Calculated properties

1. diamond-cubic Ge [Fd-3m], Nb on Ge's site, neutral, 1 unpaired electron, Nb relaxed off the site, like an interstitial beside a vacancy: r2SCAN (remark: rough, as its electronic state depends on the k-points) distance of the niobium atom from its nominal lattice position 2.24 angstrom
2. reaction Ir(MeCp)(cod)* → Ir(MeCp)* + cod* on Ir(211), cod: 1,5-cyclooctadiene: harmonic transition-state theory on r²SCAN+rVV10//rev-vdW-DF2 (remark: the same calculation in rev-vdW-DF2 missed its lab check on barriers; an adsorbate's ring lies on the surface, and has nearly left its metal; DFT didn't follow the whole path; an earlier saddle may be higher) log₁₀ of the forward rate constant k$_f$ (s⁻¹) at 200 °C 6.3, log₁₀ of the forward rate constant k$_f$ (s⁻¹) at 300 °C 7.6, log₁₀ of the forward rate constant k$_f$ (s⁻¹) at 400 °C 8.5
3. reaction Cu(hfac)(vtms)* → Cu(CF3C(O)CC(CF3)O)(vtms)* + H* on Al/Cu-terminated θ-CuAl2(101), hfac: hexafluoroacetylacetonate, vtms: vinyltrimethylsilane, SiC5H12: harmonic transition-state theory on RPBE//rev-vdW-DF2 (remark: a much lower path may exist) log₁₀ of the forward rate constant k$_f$ (s⁻¹) at 200 °C -2.1, log₁₀ of the forward rate constant k$_f$ (s⁻¹) at 300 °C 0.6, log₁₀ of the forward rate constant k$_f$ (s⁻¹) at 400 °C 2.5, log10 of the reaction probability per incident gas molecule at 300 °C -16.3
4. bixbyite In2O3 [Ia-3], Be on In's site, C2-symmetric In site, charge +3, Be relaxed off the site: r2SCAN distance r(Be–O) to the nearest O (counting atoms neighbouring Be or its initial position) 1.59 angstrom, stretching constant k(Be–O) for the nearest O among atoms neighboring Be or its starting site 7.7 eV/Å², interatomic distance from Be to its 2nd nearest O among the neighbours of Be and of its original site 1.63 angstrom, Be–O bond-stretching force constant k (2nd closest O among the neighbours of Be and of its original site) 5.3 eV/Å², interatomic distance from Be to its 3rd nearest O among the neighbours of Be and of its original site 1.63 angstrom, k$_{stretch}$(Be–O) for the 3rd closest O to Be among those adjacent to it or to its initial site 5.8 eV/Å²
5. amorphous indium zinc oxide with an atomic In:Zn ratio of 2:1, 24 Zn atoms, quenched sample no. 4, free of defects: HSE06 on r²SCAN geometries (remark: such values missed their lab check; a learned potential made the glass) average absolute nuclear quadrupole coupling constant C_Q of ⁶⁷Zn across all sites 20.1 MHz, mean absolute ⁶⁷Zn quadrupolar coupling constant C_Q over the 16 sites coordinated by 4 O atoms 19.4 MHz, mean absolute ⁶⁷Zn quadrupolar coupling constant C_Q over the 8 sites coordinated by 5 O atoms 21.4 MHz
6. single Ca atom on Se-deficient freestanding monolayer 1T-PtSe$_2$, with a closest pair of Se atoms removed from the top and bottom surfaces: r²SCAN+rVV10 (remark: this method missed its lab check) binding energy at the most stable site, relative to the free atom (positive = bound) 5.11 eV, penetration transition-state energy vs. free atom -3.77 eV, ΔE at the most stable site vs. bulk Ca -2.88 eV, ΔE$_{TS}$ for passing through the sheet (ref. bulk Ca) -1.54 eV, relative energy of the deepest site (zero: adatom on pristine sheet) -2.21 eV, E$_{TS}$ for penetration vs. adatom on the pristine sheet -0.87 eV
7. α-AlF$_3$(01-12) plus one AlF$_3$ unit, added Al atom (originally bonded to 5 F) carrying 1 CH3CN, in-plane supercell area: 1.92 nm2: r²SCAN+rVV10 (remark: a state may be metastable) Bader charge of the Al atom 2.62 e, summed ligand Bader charge 0.05 e, outward relaxation of the Al atom 0.57 angstrom, shortest Al–surface bond length 1.71 angstrom, number of remaining Al–surface bonds 2
8. Ta-doped Σ27(115)[1-10] STGB in fcc Cu, area per solute atom of 1.00 nm²: PBEsol (remark: the same calculation in r2SCAN missed its lab check) E$_{seg}$ at the most favorable segregation site, relative to a substitutional site in bulk Cu (negative if bound) -0.58 eV
9. amorphous As2Se3, reaction Se-Se + H2 → Se-H + H-Se of one molecule with one Se-Se bond, at one 2.36 Å bond picked as typical, with the attacked Se bonded to 1 Se and 1 As, and the leaving Se to 1 Se and 1 As at an angle of 108° to the bond: r²SCAN+rVV10 (remark: this method missed its lab check on reaction energies; a learned potential made the glass) energy change on reaction, starting from the free gas and the gas-free glass (negative when favoured) 0.15 eV
10. GaN (gallium nitride), pair made of a Mn dopant on a Ga site and the Ga vacancy, charge +2, spin 5/2, about Cs symmetry, nucleus: Ga with 4 N at 1.92 to 2.00 Å, 3.17 Å from the atom with the most spin, mean of 2 alike: r²SCAN on HSE06 geometries (remark: a state with opposed spins is lower; the ground state is unsure) ⁶⁹Ga quadrupolar coupling constant C$_Q$ 26.6 MHz, Voronoi spin population of the atom 0.011 electrons
11. bare Al(111) surface, ordered monolayer of the thiol C11H24OS (R-SH → RS* + ½ H2, R = 11-hydroxyundecyl), packing density 3.63 molecules/nm², 1 per supercell: rev-vdW-DF2 (remark: this kind of calculation missed its lab check; such changes were mostly too negative; a thicker slab binds a little more weakly) coating-induced work function change -1.29 eV
12. amorphous gallium zinc oxide with an atomic Ga:Zn ratio of 2:1, O atom (bonded to 4 Ga at 1.82 to 2.24 Å), quenched sample no. 5, free of defects: HSE06 on r²SCAN geometries (remark: such values missed their lab check; a learned potential made the glass) ¹⁷O quadrupolar coupling constant C_Q 3.25 MHz
13. the reaction SiF3* → SiF2* + F* on Co/Si-terminated CoSi2(110): harmonic transition-state theory on rev-vdW-DF2 (remark: this method missed its lab check on barriers) log₁₀ of the forward rate constant k$_f$ (s⁻¹) at 200 °C 7.5, log₁₀ of the forward rate constant k$_f$ (s⁻¹) at 300 °C 8.4, log₁₀ of the forward rate constant k$_f$ (s⁻¹) at 400 °C 9.1, log10(k$_{rev}$/s⁻¹) at 300 °C, per site at unit coverages 11.7
14. clean Ta(110) surface, Ti atom (in Cl2Ti; bonded to 2 Cl, and to 3 Ta of the surface) of the adsorbed product of the step TiCl3* → TiCl2* + Cl* (earlier: TiCl4 dissociates at its bond to Cl), θ = 0.81 nm⁻²: r²SCAN ΔSCF on r²SCAN+rVV10 geometries (remark: not checked against measurements; may be in another magnetic state; the product may have lower forms; less sure for a transition metal in a compound) initial-state Ti 2p3/2 binding energy shift (vs. Ti bound to 4 Cl in gaseous TiCl$_4$, work function of the adsorbate-free surface added) -2.45 eV
15. V_O defect in amorphous In-Ga-Mg oxide, In/Ga/Mg = 1/1/1, mean over 4 sites with 1 In + 2 Ga + 1 Mg around the O site, Fermi level at the conduction band minimum, against ½O2: HSE06 (remark: a learned potential made the glass; not checked against measurements) charged-state formation energy (q = +2) 4.42 eV
16. a shorted capacitor of polar (Pca21) HfO2 (111) between Ru(0001) electrodes, 6 cation planes thick, hcp Ru strained to fit the film, abrupt single-domain model, polarization counted from cubic fluorite, with 1/2 O added for each outermost cation at its top interface: PBEsol on r²SCAN+rVV10 geometries (remark: not checked against measurements) Φ$_{Bn}$(P↑) − Φ$_{Bn}$(P↓), averaged over both interfaces 0.00 eV, ΔE (P$_{up}$ state minus P$_{down}$ state) -0.50 J m⁻²
17. monoclinic hafnium oxide, pair made of a Ti dopant on a Hf site and a N interstitial defect, -1 charge state, on the oxygen site with 3 hafnium neighbors between 2.04 and 2.14 Å: r2SCAN Bader charge on a single O atom at 3.7 Å from the defect centre -1.29 e, Bader charge on a single Hf atom at 4.7 Å from the defect centre 2.64 e
18. amorphous indium gallium oxide with an atomic In:Ga ratio of 1:2, O atom (bonded to 3 Ga at 1.83 to 2.04 Å), quenched sample no. 8, free of defects: HSE06 on r²SCAN geometries (remark: such values missed their lab check; a learned potential made the glass) ¹⁷O quadrupolar coupling constant C_Q 5.04 MHz
19. hydroxylated (0001) surface of hexagonal La$_2$O$_3$ with 10.0 OH groups per nm², reaction O-AlMe(OiPr)* + H2O → O-Al(OH)(OiPr)* + CH4 (co-reactant's ligand exchange; following O-H* + AlMe2(OiPr) → O-AlMe(OiPr)* + CH4; the grafted Al is bonded to one O and one OH of the surface), 1.20 nm² simulation cell: transition-state theory on r²SCAN+rVV10 (remark: this method missed its lab check on barriers) base-10 logarithm of the per-site rate (s⁻¹, per free site) of barrier crossing from the gas at 1 Torr and 100 °C -2.3, base-10 logarithm of the per-site rate (s⁻¹, per free site) of barrier crossing from the gas at 1 Torr and 200 °C -1.5, base-10 logarithm of the per-site rate (s⁻¹, per free site) of barrier crossing from the gas at 1 Torr and 300 °C -1.0, base-10 logarithm of the per-site rate (s⁻¹, per free site) of barrier crossing from the gas at 1 Torr and 400 °C -0.6, log10 of the rate constant in s⁻¹ from the adsorbed state at 100 °C -1.4, log10 of the rate constant in s⁻¹ from the adsorbed state at 200 °C 1.5
20. ZnO (zinc oxide), pair made of an Ag dopant on a Zn site and a N dopant on an O site, charge -1, spin 1/2, about C3v symmetry, nucleus: N with 3 Zn at 1.92 Å and 1 Ag at 2.14 Å, part of the defect and with the most spin: PBEsol on HSE06 geometries isotropic hyperfine parameter A$_{iso}$ of ¹⁴N 15.8 MHz, dipolar hyperfine coupling T of ¹⁴N (A∥ = A$_{iso}$ + 2T) 21.0 MHz, e²Qq/h (¹⁴N) 3.52 MHz, Voronoi spin population of the atom 0.456 electrons
21. sulfur replacing one host atom in the outermost plane of the titanium (0001) surface: r²SCAN+rVV10 on rescaled rev-vdW-DF2 geometries (remark: the same calculation in rev-vdW-DF2 missed its lab check on pure metals; magnetic, but relaxed without spin) S-for-Ti substitutional energy with μ(S) = E(H$_2$S, gas) − E(H$_2$, gas) and μ(Ti) = E(solid Ti) per atom -3.04 eV, energy change on moving the impurity to this site from an equivalent site 4.5 Å below the surface -1.69 eV
22. isolated slab with 6 metal-atom layers built from bulk ferroelectric Pca21 ZrO$_2$ in the (001) orientation, polar axis ∥ c, per 1×2 cell of 53 Å²: 2 OH⁻ on the positive face, 2 H⁺ on the negative face, 2 Dy-for-Zr substitutions, 1 O vacancy, with Dy in the surface cation layer at the positive end of the polarization: LDA on r²SCAN+rVV10 geometries (remark: not checked against measurements; includes a lasting rearrangement of the host) E$_{sol}$ per Dy (bixbyite Dy$_2$O$_3$ → monoclinic ZrO$_2$) -0.223 eV per Dy
23. wurtzite Al$_{0.750}$Lu$_{0.250}$N, 180° domain wall, (11-20) wall plane, (11-20) armchair IDB, one 240-site random-alloy cell: r²SCAN+rVV10 unit-cell parameter a in the single-domain state 3.255 angstrom, single-domain lattice parameter c 5.099 angstrom
24. Si-N bond cleavage in Si(NHSiH$_3$)$_2$(OH)-NHSiH$_3$ (silicon nitride cluster model) by H$_2$O$_2$ in water, O-O bond of H$_2$O$_2$ retained, 1 M etchant, 3 more waters treated explicitly, associative channel: ωB97M-V/SMD//B3LYP-D4 (remark: this method missed its lab check) electronic energy of the entrance-channel complex relative to the separated-reactant asymptote -41.6 kJ/mol, electronic energy ΔE of the first TS (formation of the silicon-oxygen bond) with the isolated reactants as zero 25.1 kJ/mol, electronic energy of INT (adduct) relative to infinitely separated reactants -38.8 kJ/mol, electronic energy change from the isolated reactants to transition state 2 (Si-N bond dissociation) -27.4 kJ/mol, electronic energy of the product complex relative to the isolated reactants -55.2 kJ/mol